{"compound": "amorphous InZnO_x with In/Zn = 1/3 (atomic ratio)", "method": "DD-PBE0", "remark": "a learned potential made the glass; larger cells give narrower gaps", "calculated Eg (incl. band tails) [eV]": 2.76}
{"compound": "0°-aligned InSe bilayer with one layer shifting laterally from AbbA BccB to AbbA CaaC registry", "system": "strain: +1% biaxial, stacking order: bottom → top, anions: uppercase", "method": "DFT-LDA", "remark": "not checked against measurements", "C11 (2D, monolayer) [N/m]": 54.0, "C12 (2D, monolayer) [N/m]": 14.4}
{"compound": "hydrogenated amorphous carbon (a-C:H) with 36% H (modelled as C96H54)", "system": "one CO2 molecule, at one cell's bottleneck, centred 1.79 Å from the nearest atom of the undisturbed glass, closest contact O to H 1.90 Å", "method": "PBE0-D3(BJ) on r²SCAN+rVV10 geometries", "remark": "not checked against measurements; the glass is a bond-switching model; for the intact gas, which may also react with the glass", "gas permeation barrier, taken as the maximum insertion energy along the easiest path through the glass with respect to the free gas [eV]": 1.18, "Ea for diffusion (highest transition state on the easiest route through the glass vs. the most stable site) [eV]": 1.60}
{"compound": "Si(100)-(2×1) with coadsorbed OH and H (one pair per dimer, all OH along one edge of the dimer row)", "system": "band of the rock of CH3 bonded to Si (mixed with the antisymmetric Si-C stretch of CH3 bonded to Si; the 3rd highest in wavenumber of 3 such; 3 modes per cell) at the reacting site after the step O-H* + SiMe3(NMe2) → O-SiMe3* + HNMe2, 1.2 nm² surface cell", "method": "r²SCAN+rVV10", "remark": "the product may have lower forms", "weight of the assigned motion in the band [%]": 71}
{"compound": "freestanding ZnO thin film with (10-10) orientation and 6 cation layers derived from the wurtzite structure (P63mc)", "system": "2×1 surface unit cell, area 34 Å², H2O adsorbed on both sides, 3 on each", "method": "r²SCAN+rVV10", "remark": "this method missed its lab check", "γ_surf (mean of both faces, relative to the crystal and free H2O at 0 K) [J m-2]": -0.50, "[E(slab + n H2O) − E(bare slab) − n E(H2O)]/n [eV]": -1.252}
{"compound": "Mo(110) (clean surface)", "system": "reaction TaCl5 → TaCl4* + Cl* at a full inhibitor layer of (dimethylamino)trimethylsilane (bound by SiMe3(NMe2) → SiC5H14N* + ½ H2; 2.0 per nm²), in-plane cell area 1.54 nm², pressure of the gas 10 Pa", "method": "transition-state theory on r²SCAN+rVV10", "remark": "not checked against measurements; from a constrained structure, not a true saddle; the inhibitors move aside, over an unknown barrier; the top may be a constrained point on the way into the layer; with estimated vibrations", "lg(r_net / s⁻¹) per site, competing pathways excluded, T = 250 °C": 4.1, "lg(r_net / s⁻¹) per site, competing pathways excluded, T = 400 °C": 4.0, "lg(r_net / s⁻¹) per site, competing pathways excluded, T = 550 °C": 3.9}
{"compound": "gas-phase silylation reaction TaCl5 + SiH4 → Ta(SiH3)Cl4 + HCl", "method": "transition-state theory with Eckart tunneling on r²SCAN-D4//ωB97X-D3(BJ)", "remark": "not checked against measurements", "log10(k∞/cm³ molecule⁻¹ s⁻¹) at 100 °C": -32.2, "log10(k∞/cm³ molecule⁻¹ s⁻¹) at 200 °C": -28.0, "log10(k∞/cm³ molecule⁻¹ s⁻¹) at 300 °C": -25.2, "log10(k∞/cm³ molecule⁻¹ s⁻¹) at 400 °C": -23.2}
{"compound": "gaseous [TaCl5]2", "system": "name: tantalum pentachloride dimer", "method": "ωB97M-V without VV10//ωB97X-D3(BJ)", "remark": "not checked against measurements", "static isotropic electronic polarizability α_iso [Å3]": 34.1}
{"compound": "wurtzite Zn0.67Mg0.33O with zirconium substituted on 4.17% of cation sites and a compensating cation-vacancy concentration of 4.17% of cation sites", "system": "fully relaxed, single Zn28Mg16Zr2O48 SQS", "method": "r²SCAN+rVV10", "mean in-plane Born effective charge of O (plane normal to c) [e]": -1.97, "mean BEC of O along c [e]": -2.07}
{"compound": "Sc2Ru12P7", "space_group": "P-6", "system": "r2SCAN structure", "method": "PBEsol + Boltzmann transport with a constant mean free path", "remark": "the same calculation in r2SCAN missed its lab check; so anisotropic that a polycrystal's value can lie far from the mean", "1/(e·abs(mean RH)) at 295 K [×10²² cm⁻³]": 1.69, "μ_Hall/ℓ (T = 295 K, MFP ℓ in nm) [cm2/V·s]": 1.40}
{"compound": "α-cristobalite SiO2(101) with 4.9 single silanols per nm²", "system": "reaction Sn-O-H* + Hf(NMe2)4 → Sn-O-Hf(NMe2)3* + HNMe2 (next cycle's ligand exchange; following O-H* + SnCl4 → O-SnCl3* + HCl and then O-SnCl3* + H2O → O-SnCl2(OH)* + HCl and then O-SnCl2(OH)* + H2O → O-SnCl(OH)2* + HCl and then O-SnCl(OH)2* + H2O → O-Sn(OH)3* + HCl; the grafted Sn is bonded to one O and one OH of the surface), 1.63 nm² cell", "method": "transition-state theory on ωB97M-V//r²SCAN+rVV10", "remark": "r2SCAN+rVV10 missed its lab check on barriers; a lower path may exist; other bonds change too; the products lie above the transition state", "log10 of the rate coefficient in s⁻¹ for crossing the barrier out of the adsorbed state at 100 °C": 8.3, "log10 of the rate coefficient in s⁻¹ for crossing the barrier out of the adsorbed state at 200 °C": 9.3, "log10 of the rate coefficient in s⁻¹ for crossing the barrier out of the adsorbed state at 300 °C": 9.9, "log10 of the rate coefficient in s⁻¹ for crossing the barrier out of the adsorbed state at 400 °C": 10.3}
{"compound": "a free-standing (110) film of 2 cation layers cut from polar orthorhombic (Pmn21) HfO2", "system": "indexed on a 3.4 × 5.1 × 3.8 Å cell, bare", "method": "r²SCAN+rVV10", "remark": "not checked against measurements", "d_1,2 (cation layers numbered from the surface, mean of both surfaces) [Å]": 2.774}
{"compound": "isolated V⁰–Ni⁰ atom pair", "system": "state: lowest found, energy reference: free atoms", "method": "scalar-relativistic MP2", "remark": "not checked against measurements", "interatomic potential at 0.25 Å [eV]": 7118.6, "interatomic potential at 0.3 Å [eV]": 4569.0, "interatomic potential at 0.35 Å [eV]": 3097.1, "interatomic potential at 0.4 Å [eV]": 2197.4, "interatomic potential at 0.45 Å [eV]": 1576.5, "interatomic potential at 0.5 Å [eV]": 1100.1}
{"compound": "amorphous 2:2:1 indium-gallium-zinc oxide", "system": "In atom (bonded to 6 O at 2.05 to 2.60 Å), undefected host, quenched structure no. 3", "method": "r2SCAN meta-GGA", "remark": "such values missed their lab check, which had only other elements; a learned potential made the glass", "C_Q(¹¹⁵In) [MHz]": -265, "electric field gradient asymmetry parameter": 0.65}
{"compound": "aqueous cleavage of the Si-O bond of Si(OSiH3)2(OH)-OSiH3 (a cluster model of SiO2) by water (helped by acetic acid)", "system": "3 additional explicit water molecules, 1 M etchant, associative pathway, not the lowest path found", "method": "r²SCAN-D4/SMD//B3LYP-D4", "remark": "this method missed its lab check", "Gibbs free energy barrier at 25 °C (largest rise from the reactants or any preceding minimum) [kJ/mol]": 75.8}
{"compound": "Cu(111) (clean surface)", "system": "reaction Hf(NO3)4 → HfN4O12* (with its ring open) at a full inhibitor layer of butanethiol (bound by BuSH → C4H9S* + ½ H2; 6.1 per nm²), in-plane cell area 1.48 nm², pressure of the gas 10 Pa", "method": "transition-state theory on r²SCAN+rVV10", "remark": "not checked against measurements; a higher saddle may lie on the way; a surface atom is drawn up, over an unknown barrier; an unconfirmed saddle; with estimated vibrations", "Arrhenius activation energy of the reaction from the adsorbed state at 250 °C [eV]": 2.78, "log10(A / s⁻¹) for the reaction from the adsorbed state at 250 °C": 13.0, "log10 of the forward rate constant from the adsorbed state (s⁻¹) at 250 °C": -13.8, "lg of the reactive collision probability at the surface at 250 °C": -26.1}